- cubic yttria, Y vacancy defect next to Ge substituting for Y (Vac_Y–Ge_Y), charge -1, spin 1/2, on the Y site with 6 O at a mean 2.28 Å and the Y site with 6 O at a mean 2.28 Å, about C1 symmetry, nucleus: Y with 6 O at 2.20 to 2.50 Å, 2.22 Å from the atom with the most spin: PBEsol on HSE06 geometries (remark: this charge is never the stable one; the isotropic part lacks core polarization) ⁸⁹Y Fermi contact coupling a_iso 7.51 MHz, axial component b of the ⁸⁹Y hyperfine tensor (where A∥ = a + 2b) -0.13 MHz